{"formula": "TaV3Pd4", "sg": "Pmm2, #25", "xc": "r2SCAN", "N(E) within ~0.2 eV of E_F [states/eV per atom]": 0.809}
{"formula": "ordered Mg0.5Zn1.5La", "sg": "P4/mmm, #123", "case": "+4.5% shear strain between [110] and [001]", "xc": "PBEsol", "N(E) within ~0.2 eV of E_F [states/eV per atom]": 0.783, "strain energy E_s [meV atom⁻¹]": 4.472, "σ_shear [GPa]": 1.434}
{"formula": "A15 trichromium silicide", "xc": "WC", "N(E) within ~0.2 eV of E_F [states/eV per atom]": 0.682}
{"formula": "Hf5AlRh4", "sg": "P4/mmm, #123", "case": "at 4.5 GPa", "xc": "PBEsol", "N(E) within ~0.2 eV of E_F [states/eV per atom]": 0.775}
{"formula": "ScPt2Ag", "sg": "P4/mmm, #123", "xc": "r2SCAN", "N(E) within ~0.2 eV of E_F [states/eV per atom]": 0.164, "average Fermi velocity [10⁵ m/s]": 5.658, "G_Hill [GPa]": 74.47, "Young's modulus (Voigt–Reuss–Hill average) [GPa]": 195.8, "elastic stiffness coefficient c11 [GPa]": 246.1, "elastic stiffness coefficient c12 [GPa]": 132.9}
{"formula": "PtNi7", "sg": "P-6m2, #187", "case": "-1.2% biaxial strain in the (0001) plane", "xc": "r2SCAN", "N(E) within ~0.2 eV of E_F [states/eV per atom]": 1.369, "spin polarisation in the vicinity of the Fermi level [%]": -78.02, "max. atomic spin moment m_s [μ_B]": 0.801, "strain energy E_s [meV atom⁻¹]": 3.961, "mean biaxial stress (tension positive) [GPa]": -5.055}
{"formula": "CaYAu2Sn2", "sg": "P-3m1, #164", "case": "on the lattice of CaYCu2Sn2", "xc": "PBEsol", "N(E) within ~0.2 eV of E_F [states/eV per atom]": 0.442}
{"formula": "trimanganese silicide", "sg": "Pm-3n, #223", "case": "spins ferromagnetic", "xc": "LDA", "N(E) within ~0.2 eV of E_F [states/eV per atom]": 1.528, "spin polarisation in the vicinity of the Fermi level [%]": 27.28, "max. atomic spin moment m_s [μ_B]": 0.442, "experiment": "Mn3Si (Heusler type, Fm-3m): ordered moment = 2 μB (for Mn, Mn I site, approximate)"}
{"formula": "VHfCN", "sg": "R3m, #160", "xc": "rSCAN", "N(E) within ~0.2 eV of E_F [states/eV per atom]": 0.425, "average Fermi velocity [10⁵ m/s]": 4.179}
{"formula": "CrCo8", "sg": "I4/mmm, #139", "xc": "PBEsol", "remark": "doubtful", "N(E) within ~0.2 eV of E_F [states/eV per atom]": 1.251, "spin polarisation in the vicinity of the Fermi level [%]": -55.73, "max. atomic spin moment m_s [μ_B]": 1.600}
{"formula": "TiMoNiSi3", "sg": "Amm2, #38", "xc": "PBEsol", "N(E) within ~0.2 eV of E_F [states/eV per atom]": 0.726}
{"formula": "MnGa2Al6", "sg": "P-62m, #189", "case": "-1% uniaxial strain along [0001]", "xc": "r2SCAN", "N(E) within ~0.2 eV of E_F [states/eV per atom]": 0.283, "strain energy E_s [meV atom⁻¹]": 0.624, "axial stress under uniaxial loading (tensile positive) [GPa]": -1.245}
{"formula": "LaCuO3", "sg": "R-3c, #167", "case": "-3% uniaxial strain along [0001]", "xc": "HSE06", "N(E) within ~0.2 eV of E_F [states/eV per atom]": 0.163}
{"formula": "VIr4Fe3", "sg": "I4/mmm, #139", "xc": "LDA", "remark": "not the ground state", "N(E) within ~0.2 eV of E_F [states/eV per atom]": 1.146, "spin polarisation in the vicinity of the Fermi level [%]": -21.50, "max. atomic spin moment m_s [μ_B]": 2.571}
{"formula": "BaCaTaNbO6", "sg": "F-43m, #216", "case": "+2% uniaxial strain along [001]", "xc": "r2SCAN", "N(E) within ~0.2 eV of E_F [states/eV per atom]": 0.268, "strain energy E_s [meV atom⁻¹]": 4.959, "axial stress under uniaxial loading (tensile positive) [GPa]": 5.804}
{"formula": "Cr2Zn2CoNi", "sg": "Amm2, #38", "xc": "r2SCAN", "N(E) within ~0.2 eV of E_F [states/eV per atom]": 0.460}
{"formula": "MoRuSi", "sg": "P-6m2, #187", "case": "on the lattice of MoRuGe", "xc": "OFR2", "N(E) within ~0.2 eV of E_F [states/eV per atom]": 0.388, "average Fermi velocity [10⁵ m/s]": 5.064}
{"formula": "WGaCl6", "sg": "F-43m, #216", "xc": "revTPSS", "N(E) within ~0.2 eV of E_F [states/eV per atom]": 0.990}
{"formula": "Nb3Ni2", "sg": "P6_3/mmc, #194", "xc": "revTPSS", "N(E) within ~0.2 eV of E_F [states/eV per atom]": 1.220}
{"formula": "ZrTiSn2Se2", "sg": "P4mm", "case": "at 1 GPa", "xc": "r2SCAN", "N(E) within ~0.2 eV of E_F [states/eV per atom]": 0.369}
{"formula": "CoAu5", "sg": "P4/mmm, #123", "xc": "PBEsol", "N(E) within ~0.2 eV of E_F [states/eV per atom]": 0.719, "spin polarisation in the vicinity of the Fermi level [%]": -64.66, "G_Hill [GPa]": 29.91, "Young's modulus (Voigt–Reuss–Hill average) [GPa]": 84.96, "elastic stiffness coefficient c11 [GPa]": 218.2, "elastic stiffness coefficient c12 [GPa]": 154.8}
{"formula": "GeIn2S4", "sg": "I-4m2, #119", "case": "on the lattice of GeBi2S4", "xc": "PBEsol", "N(E) within ~0.2 eV of E_F [states/eV per atom]": 0.247}
{"formula": "cubic Laves phase ZrCo2", "case": "+1.5% biaxial strain in the (001) plane, other dimensions held", "xc": "r²SCAN-L", "N(E) within ~0.2 eV of E_F [states/eV per atom]": 1.342, "strain energy E_s [meV atom⁻¹]": 7.036, "mean biaxial stress (tension positive) [GPa]": 6.106}
{"formula": "AuIn3Bi3", "sg": "Fmm2", "case": "on the lattice of CuIn3Bi3", "xc": "vdW-DF2", "N(E) within ~0.2 eV of E_F [states/eV per atom]": 0.451}